First-principles data

compound & case & theory & nearest-neighbour Sn–F distance, charge state +2 [angstrom] & off-center distance of the Sn dopant, charge state +2 [angstrom] & nearest-neighbour Sn–F distance, charge state 0 [angstrom] & off-center distance of the Sn dopant, charge state 0 [angstrom] & nearest-neighbour Sn–F distance, charge state -1 [angstrom] & off-center distance of the Sn dopant, charge state -1 [angstrom] \\
\hline
sellaite (magnesium difluoride) & Sn$_{Mg}$ & DD-RSH-CAM & 1.94 & 0.00 & 2.25 & 0.14 & 2.29 & 0.02 \\